Computed values

Within r2SCAN molecular dynamics, the recoil ejection of HfCl from the surface of monoclinic HfO2(-111), initially bare, with O replaced by 2 Cl at 0.8 per nm² (Hf at z_top − 2.45 Å (z_top = highest atom), HfCl kicked as one unit along the outward normal with its shared ligands, bonded to the surface via 6 Hf-O and 1 Cl-Hf, A = 1.31 nm², T = 0 K, 19.76 eV recoil, single trajectory, fragment = kicked atoms + ligands that went with them − any that came off) is found to have a normal kinetic energy of the departing fragment at 13.88 fs of 17.39 eV, a normal kinetic energy of the departing fragment at 25.47 fs of 14.65 eV, a normal kinetic energy of the departing fragment at 40.42 fs of 11.74 eV, a normal kinetic energy of the departing fragment at 56.65 fs of 9.63 eV, a normal kinetic energy of the departing fragment at 73.54 fs of 8.19 eV and a normal kinetic energy of the departing fragment at 93.47 fs of 6.94 eV.